MnGeTe₃ (R3̄) | r²SCAN+rVV10 | magnetisation 0.33 T | spin polarisation at Fermi level 100 %
wollastonite (monocalcium silicate) (P1̄) | GW (G₀W₀@r²SCAN) | calculated band gap 8.07 eV
La₃AuC (P2₁/m) | r²SCAN | mean Bader charge (La) 1.22 e | mean Bader charge (Au) -1.65 e | mean Bader charge (C) -1.99 e
SrCu₄Si₂ (I4/mcm) | r²SCAN | resistivity times mean free path along worst axis 17.2 ×10⁻¹⁶ Ω m²
quadruple perovskite CaCu₃Mn₄O₁₂ | HSE06 | calculated band gap 1.29 eV
ZrCo₂Pt (P4/mmm) | r²SCAN | mean Bader charge (Zr) 1.67 e | mean Bader charge (Co) -0.17 e | mean Bader charge (Pt) -1.34 e
Ca₃Au₉Sb₂ (Immm) | r²SCAN | resistivity times mean free path along worst axis 33.8 ×10⁻¹⁶ Ω m²
Rh₂CuB (Cmcm) | r²SCAN (remark: metallic, and in good metals electrons carry most of the heat) | electronic thermal conductivity by Wiedemann Franz at 300 K 55 W/(m K) | bulk over shear modulus 2.78 | longitudinal sound speed 5.79 km/s | transverse sound speed 2.86 km/s | mean sound speed 3.21 km/s | Debye temperature 422 K | minimum lattice thermal conductivity 1.3 W/(m K)